DFT results

Task: estimate the PBEsol ΔSCF on r²SCAN+rVV10 geometries result for a surface Mg atom (bonded to 5 O, and to F of the adsorbate; 0.1 Å above the adsorbate-free surface's top heavy atom; one of 4 alike) beside the adsorbed product of the step WF6 → WF5* + F* on clean MgO(100) slab (adsorbate coverage of 0.71 per nm²) (remark: its lab check passed, but had no case like this; the product may have lower forms).
Answer: Mg 2p3/2 core-level shift with respect to the substrate line 0.65 eV